First-principles data

BaSrZnTeO6 (R-3), (01-12) surface; r²SCAN+rVV10; semilocal electron affinity χ = E_vac − EC 1.78 eV; semi-local DFT ionization potential (IP) 4.94 eV
Co₁₅IrPt₅₆ (Cm, #8); r2SCAN meta-GGA; volume per atom 15 A^3/atom
BaAc5Sb2Te4 (P4/mmm); r²SCAN+rVV10; density 7.30 g/cm³; formation energy ΔEcp relative to the most competing phases 13 meV per atom; cohesion energy 4.85 eV per atom; DOS at EF 0.38 per eV per atom
TiV2Mn2Co (P-3m1); r2SCAN meta-GGA; density 7.21 g/cm³; formation energy ΔEcp relative to the most competing phases 126 meV per atom; cohesion energy 4.36 eV per atom; DOS at EF 0.51 per eV per atom
MgV3Ru4 (Im-3m); r2SCAN meta-GGA; density 8.92 g/cm³; formation energy ΔEcp relative to the most competing phases 54 meV per atom; cohesion energy 5.41 eV per atom; DOS at EF 0.59 per eV per atom
Na₇Y₂(P₃O₁₀)(P₂O₇)₂ (P2/c, #13); r2SCAN meta-GGA; formation energy -2.7 eV per atom
Ti3VO6 (R-3); r2SCAN meta-GGA; volume per atom 10 A^3/atom
BeGeTeO₆ (P4₂nm, #102); r²SCAN+rVV10; density 6.06 g/cm³; formation energy ΔEcp relative to the most competing phases 76 meV per atom; cohesion energy 4.76 eV per atom
AgIn₅Te₄Se₄ (P4̄2m, #111); r²SCAN+rVV10; volume per atom 32 A^3/atom
silver orthosilicate (P4₂/n, #86); r2SCAN meta-GGA; density 6.64 g/cm³; formation energy ΔEcp relative to the most competing phases -9 meV per atom; cohesion energy 4.16 eV per atom
HfGe (Pnma, #62), (210) surface plane, slab: large; the study of adsorption in HSE06+D4 (starting from r²SCAN's structures); E_ads(H) from HSE06+D4 -0.20 eV; E_ads(N) from HSE06+D4 -0.85 eV; HSE06-D4 adsorption energy of H relative to that of N 0.65 eV
MgFe5V6O24 (P1); r²SCAN+U (remark: the magnetic order is undecided); magnetization M 0.1 μ_B/atom
RbAlTaO₃F₃ (I2₁2₁2₁, #24); r2SCAN meta-GGA; density 5.07 g/cm³; formation energy ΔEcp relative to the most competing phases 18 meV per atom; cohesion energy 5.94 eV per atom
Sn₃Nb₄O₁₆ (Immm, #71); HSE06 hybrid DFT; formation energy -2.3 eV per atom
Mg5Zn4O9 (P-3m1); r2SCAN meta-GGA; volume per atom 9 A^3/atom
Li₇BiS₂ (Pnma, #62); r²SCAN+rVV10; bulk elastic modulus 36 GPa